Computed values

HSE06//r²SCAN+rVV10 predicts that the removal of one surface atom as SiCl(g) on Si(100)-(2×1), with one H on each dimer atom, after replacing 5.1 H per nm² by Cl (1.18 nm² cell) (remark: not checked against measurements; an upper bound) has a removal energy (at the easiest site found, with any ligands taken from the surface) of 6.00 eV.